With ωB97X-D3(BJ), we obtain for the gas-phase abstraction Co(N,N,N',N'-tetramethylethylenediamine)Cl2 + CH3 → Co(CH3N(CH2)CH2CH2N(CH3)CH3)Cl2 + CH4 (tmeda: tetramethylethylenediamine) (remark: spin-contaminated) a Hirshfeld stockholder charge on the first product's cobalt atom of 0.19 e.